First-principles data

| Compound | Space group | Theory | Result | measured |
|---|---|---|---|---|
| BaIr2Ge2 | I4/mmm | PBE | mass density 10.28 g/cm^3; energy above the convex hull of competing phases -82 meV per atom; cohesive energy (E_coh) 5.41 eV atom⁻¹; total density of states (TDOS) at EF 0.23 per eV per atom | - |
| trigonal zinc molybdenum oxide Zn2Mo3O8 | #156 | r2SCAN+U | mass density 6.27 g/cm^3; energy above the convex hull of competing phases 162 meV per atom | - |
| monoclinic CdBiO2I | #11 | r2SCAN+rVV10 | mass density 7.30 g/cm^3; energy above the convex hull of competing phases -4 meV per atom; cohesive energy (E_coh) 3.40 eV atom⁻¹ | - |
| trigonal lanthanum osmium copper bromide La6Os6Cu2Br3 | #156 | PBE | mass density 8.36 g/cm^3; energy above the convex hull of competing phases 31 meV per atom; cohesive energy (E_coh) 5.72 eV atom⁻¹; total density of states (TDOS) at EF 0.77 per eV per atom | - |
| orthorhombic thallium copper tin selenide Tl2Cu2SnSe4 | #42 | r2SCAN+rVV10 | mass density 7.39 g/cm^3; energy above the convex hull of competing phases 22 meV per atom; cohesive energy (E_coh) 3.40 eV atom⁻¹ | - |
| rhombohedral BaFeS2O8 | #148 | r2SCAN+U | mass density 4.13 g/cm^3; energy above the convex hull of competing phases 16 meV per atom | - |
| Rb2Pt3Te4 | Fmmm | r2SCAN+rVV10 | mass density 7.55 g/cm^3; cohesive energy (E_coh) 4.00 eV atom⁻¹ | - |
| rhombohedral bismuth iron oxide BiFeO3 | #160 | r2SCAN+U | mass density 7.99 g/cm^3; energy above the convex hull of competing phases 23 meV per atom | BiFeO3 (rhombohedral R3c): density 8.33 g/cm³ (powder, X-ray density, XRD Rietveld) |